DFT results

According to r²SCAN, the (21-1) surface of Hf2Ti3Ge4 in P21/c has an E_surf of 1.98 J m⁻².
At the r²SCAN level, monoclinic Pb2Cu(BO3)2 in P21/c, monoclinic shows a volume of 12.7 Å^3/atom.
According to r²SCAN, monoclinic LaMnAl11 in C2/m, monoclinic has a modulus of rigidity of 47 GPa and an elastic modulus of 118 GPa.
At the r²SCAN level, ScCo2Ge in Fm-3m shows a maximum atomic magnetic moment μ_max of 1.15 μB, a saturation magnetization of 0.00 T, a magnitude of the spin polarisation of the Fermi-level density of states of 0.00 % and an E(lowest non-FM order) − E(FM) of -31 meV per magnetic atom.
According to HSE06+D3, Zr3Ni3Sb4 in I-43d has a total magnetic moment per atom of 0.00 Bohr magnetons per atom.
According to r²SCAN, monoclinic Sr21Co14O43 in C2/m, monoclinic has a heat of formation of -2.26 eV atom⁻¹.
According to G0W0@r2SCAN (with r2SCAN's spin-orbit coupling added), monoclinic InSbTe3 in P21/m, monoclinic has a minimum vertical band gap from one-shot GW with spin-orbit coupling of 0.53 eV and a calculated Eg,dir − Eg (G0W0+SOC) of 0.06 eV.
According to r²SCAN, Hf20Ag3Sn12Bi in P-31m has a total magnetic moment per atom of 0.00 Bohr magnetons per atom.
At the r²SCAN level, LiPt2Ge in Cmcm shows a bulk modulus K of 139 GPa.
At the r²SCAN level, Zr3InC2 in P63/mmc shows a modulus of rigidity of 104 GPa and an elastic modulus of 253 GPa.
At the r²SCAN level, a (110)-oriented cubic MgHf3N surface in Pm-3m, cubic shows a vacuum work function of 3.58 eV.
According to r²SCAN, cubic Ti3TaN in Pm-3m, cubic has a density ρ of 7.79 g/cm³, an energy relative to the most stable decomposition products of 77 meV per atom, an E_coh of 6.16 eV atom⁻¹ and a N(EF) of 0.52 per eV per atom.
At the r²SCAN level, MgPd14Ga in P4/mmm shows a heat of formation of -0.25 eV atom⁻¹.
At the HSE level, Bi2(SeO3)2(SeO4) in C2/c shows a calculated smallest valence-to-conduction band separation at the same k-point of 5.10 eV and a calculated electronic band gap Eg with SOC included of 4.53 eV.
At the HSE06+D3 level, rhombohedral ZnAlAsSe in R3m, rhombohedral shows a volume of 22.1 Å^3/atom.
At the r²SCAN level, a (10-12)-oriented trigonal Gd2HfN3 surface in P-3m1, trigonal shows an E_surf of 1.21 J m⁻².